DFT results

## organosilica glass (SiCOH) with equimolar CH3 and Si (model composition Si22C22O33H66), reaction Si-CH3 + H2 → Si-H + CH4 of one molecule with one Si-CH3 bond, at one 1.85 Å bond picked as typical, with the attacked Si bonded to 3 O and 1 C, and the leaving C to 3 H and 1 Si at angles of 110°, 111° and 112° to the bond, with the molecule beside it, before it reacts
r²SCAN+rVV10 results
remark: the glass is a bond-switching model
Bader charge of the attacked Si: 3.15 e
Bader charge of the leaving C: -0.80 e
Bader charge of the molecule's attacking H: 0.02 e
Bader charge of the transferred H: -0.02 e

## amorphous SiCN:H with a hydrogen content of 39 at.% (simulation cell Si36N22C28H54), reaction Si-H + H2O → Si-OH + H2 of one molecule with one Si-H bond, at one 1.5 Å bond picked for a low transition state, with the attacked Si bonded to 1 H, 1 N and 2 C, and the leaving H to 1 Si, at the transition state
r²SCAN+rVV10 results
remark: the glass is a bond-switching model
Bader charge of the attacked Si: 2.88 e
Bader charge of the leaving H: -0.54 e
Bader charge of the molecule's O: -1.36 e
Bader charge of the transferred H: 0.48 e

## Si27C18O45H54 supercell representing low-k OSG (SiCOH) with 2 terminal methyls per 3 Si, reaction Si-CH3 + H2O → Si-OH + CH4 of one molecule with one Si-CH3 bond, at one 1.83 Å bond picked for a low transition state, with the attacked Si bonded to 3 O and 1 C, and the leaving C to 3 H and 1 Si at angles of 110°, 111° and 113° to the bond, with the molecule beside it, before it reacts
r²SCAN+rVV10 results
remark: the glass is a bond-switching model
Bader charge of the attacked Si: 3.15 e
Bader charge of the leaving C: -0.80 e
Bader charge of the molecule's O: -1.26 e
Bader charge of the transferred H: 0.63 e

## amorphous SiC:H dielectric whose H atomic fraction is 42% (represented by Si40C44H60), reaction Si-Si + H2O → Si-OH + H-Si of one molecule with one Si-Si bond, at one 2.4 Å bond picked for a low transition state, with the attacked Si bonded to 3 C and 1 Si, and the leaving Si to 3 C and 1 Si at angles of 96°, 101° and 118° to the bond, in the product
r²SCAN+rVV10 results
remark: the glass is a bond-switching model
Bader charge of the attacked Si: 2.92 e
Bader charge of the leaving Si: 2.73 e
Bader charge of the molecule's O: -1.46 e
Bader charge of the transferred H: -0.69 e